Simulation summary

| formula | system | theory | remark | result |
|---|---|---|---|---|
| SiCl<sub>2</sub> adsorbate on the silicon-terminated (111) face of C54-structured TiSi<sub>2</sub> already covered by 8.8 additional silicon atoms per square nanometer | supercell area of 1.36 nm² | optB88-vdW//rev-vdW-DF2 | the same calculation in rev-vdW-DF2 missed its lab check on clean surfaces | ΔE<sub>ads</sub> (negative for stable adsorption) -1.83 eV; adsorption energy relative to that on the clean surface (positive = destabilized) 0.08 eV |
| XeF<sub>2</sub> on AlN(0001) terminated by a 3:1 mix of NH<sub>2</sub> and NH<sub>3</sub> on the top Al atoms | non-dissociative adsorption, θ = 1.00 nm⁻² | rev-vdW-DF2//r2SCAN+rVV10 | not checked against measurements; the slab has an unscreened polarization field; at best metastable, as a reacted form is lower in r2SCAN+rVV10 | binding energy to the surface (negative if bound) -0.26 eV |
| CO adsorbed at the fluorinated (0001) face of α-Al<sub>2</sub>O<sub>3</sub>, 15.3 bridging F per square nanometre | non-dissociative adsorption, θ = 0.73 nm⁻² | HSE06-D3//r2SCAN+rVV10 | not checked against measurements | binding energy to the surface (negative if bound) -0.14 eV |
| CH2NH adsorbed on Ni/Si-terminated NiSi(010) (axes b < a < c) | - | r2SCAN+rVV10//rev-vdW-DF2 | the same calculation in rev-vdW-DF2 missed its lab check | ΔE<sub>ads</sub> (negative for stable adsorption) -2.87 eV; formation energy taking CH<sub>4</sub>(g), NH<sub>3</sub>(g) and H<sub>2</sub>(g) as reference states -0.19 eV |
| H<sub>2</sub>S/Si(100) adsorption system, bare p(2×2) substrate with buckled dimers | non-dissociative adsorption, θ = 0.85 nm⁻² | rev-vdW-DF2//r2SCAN+rVV10 | the same calculation in r2SCAN+rVV10 missed its lab check; at best metastable, as a reacted form is lower in r2SCAN+rVV10 | binding energy to the surface (negative if bound) -0.92 eV |
| Zr(NEtMe)4 adsorbed on α-quartz SiO2(0001) with 9.7 geminal silanols per nm² | non-dissociative adsorption, θ = 0.70 nm⁻² | r2SCAN+rVV10 | this method missed its lab check; at best metastable, as a reacted form is lower in r2SCAN+rVV10 | binding energy to the surface (negative if bound) -0.84 eV |
| Cr(CO)<sub>6</sub> adsorbed on the clean Si-Co-Si-terminated CoSi<sub>2</sub>(111) surface | non-dissociative adsorption, θ = 0.91 nm⁻² | rev-vdW-DF2 | not checked against measurements | binding energy to the surface (negative if bound) -0.33 eV |
| MoOCl<sub>4</sub> over a complete fcc-hollow H adlayer on Ru(0001) | non-dissociative adsorption, θ = 0.99 nm⁻² | rev-vdW-DF2 | not checked against measurements | binding energy to the surface (negative if bound) -0.79 eV |
| AlHI<sub>2</sub> adsorbed on the Cu(111) surface | - | r2SCAN+rVV10//rev-vdW-DF2 | the same calculation in rev-vdW-DF2 missed its lab check | ΔE<sub>ads</sub> (negative for stable adsorption) -2.75 eV; formation energy referenced to solid Al and gas-phase HI and H<sub>2</sub> -4.20 eV |
| SiH<sub>2</sub>I<sub>2</sub> adsorbed on H-terminated Ge(100)-(2×1) with one H per dimer atom | non-dissociative adsorption, θ = 0.78 nm⁻² | r2SCAN+rVV10 | not checked against measurements | binding energy to the surface (negative if bound) -0.41 eV |
| O<sub>2</sub> adsorbed on Cl-precovered Rh(111) with 4.0 Cl atoms per nm² | supercell area of 1.01 nm² | r2SCAN+rVV10//rev-vdW-DF2 | the same calculation in rev-vdW-DF2 missed its lab check on clean surfaces; the slab's lower magnetic state isn't used | ΔE<sub>ads</sub> (negative for stable adsorption) -1.49 eV |
| Mo(CO)6 adsorbed on hydroxylated anatase TiO2(001), with 4.7 terminal OH per nm² | coverage 0.78 per nm², intact | RPBE-D3//r2SCAN+rVV10 | not checked against measurements; the real surface's reconstruction is left out | binding energy to the surface (negative if bound) -0.57 eV |